Compound, Symmetry, Functional, Result
HgZnO2, "R-3m, no. 166", HSE06, theoretical band gap 2.23 eV
Sc6In2O (311) surface, "Fm-3m, no. 225", r2SCAN, γ_surf 1.38 J/m^2
AlICl2 (10-1) surface, "C2/m, no. 12", r²SCAN+rVV10, γ_surf 0.11 J/m^2
Hf2GaC, "P6_3/mmc, no. 194", r2SCAN, √⟨v_F²⟩ 6.59 10⁵ m/s; plasma frequency along the a axis 5.00 eV; plasma energy along the b direction 5.00 eV; intraband plasma frequency for c-axis polarisation 2.07 eV